Compound & Space group & Case & Theory & Remark & Result \\
\hline
cubic CdRbF₃ & Pm3̄m & +1.5% shear strain between [001] and [110] & DFT (PBEsol) & - & elastic strain energy 0.196 meV per atom; σ_shear 0.247 GPa \\
ZnCdS₂ & P4̄m2 & +0.75% biaxial strain in the (001) plane & Stillinger-Weber (force field) & - & elastic strain energy 0.978 meV per atom; average of the two in-plane principal stresses (tension taken as positive) 0.937 GPa \\
Pt₂Fe₉Ge & Cmmm & -1.5% uniaxial strain along [100], other dimensions held & PET-OMat-S (machine-learned potential) & - & elastic strain energy 2.039 meV per atom; axial stress under uniaxial loading (tensile positive) -3.541 GPa \\
GeSi₃ & R3m & +1% biaxial strain in the (0001) plane & GFN1-xTB (tight binding) & - & elastic strain energy 2.331 meV per atom; average of the two in-plane principal stresses (tension taken as positive) 1.643 GPa \\
MoWRe₂O₁₂ & P4mm & -0.8% biaxial strain in the (001) plane & DFT (PBEsol) & doubtful & elastic strain energy 3.159 meV per atom \\
In₂Ni₃Pd & P6̄m2 & -1% biaxial strain in the (0001) plane & PET-OMat-S (machine-learned potential) & - & elastic strain energy 2.661 meV per atom; average of the two in-plane principal stresses (tension taken as positive) -2.621 GPa \\
cubic perovskite TiBaO₃ & - & +1% uniaxial strain along [110], other dimensions held & rigid-ion Morse (force field) & - & elastic strain energy 1.208 meV per atom; axial stress under uniaxial loading (tensile positive) 2.986 GPa \\
HfSiO4 & I-4m2 & +1.5% biaxial strain in the (001) plane, other dimensions held & DFT-LDA & - & elastic strain energy 6.912 meV per atom; average of the two in-plane principal stresses (tension taken as positive) 6.934 GPa \\
WSnO4 & P4/mmm & -1.2% biaxial strain in the (110) plane & PET-OMAD-S (machine-learned potential) & - & elastic strain energy 5.000 meV per atom; average of the two in-plane principal stresses (tension taken as positive) -6.489 GPa \\
chalcopyrite CuGaSe2 & I-42d & -1.5% biaxial strain in the (001) plane & PET-OMat-S (machine-learned potential) & - & elastic strain energy 2.419 meV per atom; average of the two in-plane principal stresses (tension taken as positive) -1.148 GPa \\
HgGeTe₂ & - & atomically thin sheet, +2.4% biaxial strain in its plane & r²SCAN+D3(BJ) & - & elastic strain energy 2.856 meV per atom; avg. in-plane σ_2D (tension > 0) 0.767 N/m \\
AlInN₂ & P3m1 & +1% biaxial strain in the (0001) plane & PET-OMat-S (machine-learned potential) & - & elastic strain energy 2.473 meV per atom; average of the two in-plane principal stresses (tension taken as positive) 2.950 GPa \\
CdI₂ & - & atomically thin sheet, +3% biaxial strain in its plane & PBEsol+D3 & - & elastic strain energy 11.91 meV per atom; avg. in-plane σ_2D (tension > 0) 1.171 N/m \\
AlBN2 & P3m1 & -1.5% biaxial strain in the (0001) plane & DFT (PBE) & - & elastic strain energy 6.866 meV per atom; average of the two in-plane principal stresses (tension taken as positive) -8.538 GPa \\
ZnCdO₂ & P3m1 & -1% biaxial strain in the (0001) plane & DFT (PBEsol) & - & elastic strain energy 1.300 meV per atom; average of the two in-plane principal stresses (tension taken as positive) -1.371 GPa \\
Pb₃Se₂Te & P3̄m1 & -0.75% biaxial strain in the (0001) plane & DFT (PBEsol) & - & elastic strain energy 0.771 meV per atom; average of the two in-plane principal stresses (tension taken as positive) -0.527 GPa \\
Pb₂TlIr₂ & P3̄m1 & +2.4% uniaxial strain along [0001], other dimensions held & DFT (PBE) & doubtful: it includes the strain energy of another functional's geometry & elastic strain energy -22.48 meV per atom \\
WZn₃N₄ & Pmn2₁ & -2.4% biaxial strain in the (100) plane & PET-OMat-S (machine-learned potential) & - & elastic strain energy 10.67 meV per atom; average of the two in-plane principal stresses (tension taken as positive) -5.540 GPa \\
Ni2AlAs & Pmc21 & +3% biaxial strain in the (100) plane, other dimensions held & SevenNet-0 (machine-learned potential) & - & elastic strain energy 20.26 meV per atom; average of the two in-plane principal stresses (tension taken as positive) 7.713 GPa \\
CuAu-ordered GaInP₂ & - & +1% biaxial strain in the (001) plane & PET-OMat-S (machine-learned potential) & - & elastic strain energy 1.509 meV per atom; average of the two in-plane principal stresses (tension taken as positive) 0.996 GPa \\
Chevrel-type Mo₆LuS₈ & - & +2.4% biaxial strain in the (0001) plane & DFT-LDA & - & elastic strain energy 9.133 meV per atom; average of the two in-plane principal stresses (tension taken as positive) 3.601 GPa \\
TiSi3O8 & C2/m & +0.75% biaxial strain in the (010) plane & SevenNet-0+D3(BJ) (machine-learned potential) & - & elastic strain energy 1.403 meV per atom; average of the two in-plane principal stresses (tension taken as positive) 3.433 GPa \\
LiInO & P4/mmm & +3% biaxial strain in the (110) plane & PET-OMAD-S (machine-learned potential) & - & elastic strain energy 9.939 meV per atom; average of the two in-plane principal stresses (tension taken as positive) 3.790 GPa \\
ZnCdF₄ & Cmmm & -1% uniaxial strain along [100] & AM05 & - & elastic strain energy 0.385 meV per atom; axial stress under uniaxial loading (tensile positive) -0.940 GPa \\
MgAl3 & Cmmm & +3% biaxial strain in the (001) plane & MEAM (force field) & - & elastic strain energy 9.561 meV per atom; average of the two in-plane principal stresses (tension taken as positive) 2.754 GPa \\
hexagonal-diamond Ge & - & -1% biaxial strain in the (0001) plane & PET-OMat-S (machine-learned potential) & - & elastic strain energy 2.156 meV per atom; average of the two in-plane principal stresses (tension taken as positive) -1.480 GPa \\
alpha-GeTe & R3m & -1% biaxial strain in the (0001) plane & DFT (PBE) & - & elastic strain energy 1.561 meV per atom; average of the two in-plane principal stresses (tension taken as positive) -0.882 GPa \\
NbNaO₃ & Pna2₁ & +3% biaxial strain in the (001) plane & PET-OMat-S+D3(BJ) (machine-learned potential) & - & elastic strain energy 10.69 meV per atom; average of the two in-plane principal stresses (tension taken as positive) 4.703 GPa \\
CuPt-ordered In2AsSb & R3m & +3.6% shear strain between [1-100] and [11-20] & DFT (PBE) & - & elastic strain energy 2.786 meV per atom; σ_shear 0.789 GPa \\
Ti₃SrBa₂O₉ & Cmmm & +1.6% uniaxial strain along [100], other dimensions held & rigid-ion Morse (force field) & - & elastic strain energy 3.000 meV per atom; axial stress under uniaxial loading (tensile positive) 4.697 GPa \\
Hf₂SrBaO₆ & P4/mmm & +4.5% shear strain between [001] and [110] & r2SCAN meta-GGA & - & elastic strain energy 8.424 meV per atom; σ_shear 4.245 GPa \\
Pt₃IrSi₄ & Pm & -2.4% biaxial strain in the (010) plane & PET-MAD-S 1.6 (machine-learned potential) & - & elastic strain energy 14.20 meV per atom; average of the two in-plane principal stresses (tension taken as positive) -6.429 GPa \\